Computed values

Compound	Case	Functional	Isotropic ¹⁴N hyperfine coupling a [MHz]	Axial ¹⁴N hyperfine coupling b (A∥ = a + 2b) [MHz]	Quadrupole coupling eQVzz/h of ¹⁴N [MHz]	Field-gradient asymmetry η	Net spin on the atom (in its Voronoi cell) [electrons]	Net s spin on the atom (in its PAW sphere) [electrons]
β-silicon nitride	Ta at an interstitial site, charge +2, spin 3/2, about S6 symmetry, nucleus: N with 3 Si at 1.77 to 1.79 Å and 1 Ta at 2.37 Å, 2.37 Å from the atom with the most spin, mean of 6 alike	hybrid DFT (HSE06)	-0.66	-0.24	-1.19	0.22	0.041	-0.001